First-principles data

Task: estimate the DFT-HSE06 result for tetragonal Bi$_2$O$_2$S (P4/nmm).
Answer: calculated band gap 1.3 eV

Q: What does DFT-PBE give for cubic U$_3$Cu$_3$P$_4$ (I$\bar{4}$3d)?
A: The largest atomic magnetic moment is 1.91 μB, the magnetic polarization J is 0.00 T, the absolute DOS spin polarization at E$_F$ is 0.0 % and the energetic preference for ferromagnetism over the lowest-lying alternative ordering is -21 meV per magnetic atom.

Q: What does r2SCAN+rVV10 give for tetragonal Li$_2$NiF$_6$ (P4$_2$/mnm)?
A: The E$_f$ is -2.5 eV atom⁻¹.

Q: What does DFT-r2SCAN give for monoclinic RbTlPbO$_2$ (P2$_1$/c)?
A: The calculated E$_g$ (direct) is 1.77 eV.